DFT results

[r²SCAN+rVV10] β-Si3N4(0001) surface with 6.0 NH2/nm² and 6.0 NH/nm², reaction N-H* + Fe(iPr-amd)2 → N-Fe(iPr-amd)* + HiPr-amd (first ligand exchange; iPr-amd = N,N'-diisopropylacetamidinato), 1.50 nm² cell: length of the newly formed Fe-N bond in the product = 1.97 Å